DFT results

formula, symmetry, case, theory, remark, result
hexagonal YGa2, P6/mmm, (11-20) facet, r2SCAN, -, workfunction 4.28 eV
orthorhombic LuCuSe2, Pnma, -, r2SCAN, -, enthalpy of formation -1.35 eV per atom
Li3Ca3Nd3Mg16Zn4, R3m, -, r2SCAN, 4f moments left out, net magnetic moment μ 0.01 μB/atom
CaMgSnSiP4, Pc, -, r2SCAN, -, net magnetic moment μ 0.00 μB/atom
orthorhombic KSr4SiS4, Pban, neutral V_{S}, r2SCAN, -, net moment change per monovacancy (ΔM_vac) 0.00 μ_B
rhombohedral LiTiW3Si8N16, R3m, -, r2SCAN, -, formation energy ΔEcp relative to the most competing phases 70 meV/atom; DOS at the Fermi level 0.14 per eV per atom
monoclinic MgSnS2, P21/m, -, HSE06+D3, -, calculated Eg (direct) 1.82 eV; calculated band gap including spin-orbit coupling 1.41 eV; crystallographic density Dx 4.31 g/cc; formation energy ΔEcp relative to the most competing phases 90 meV/atom
Bi4Mo2O11(O2), P1, -, HSE06, -, calculated Eg (direct) 3.10 eV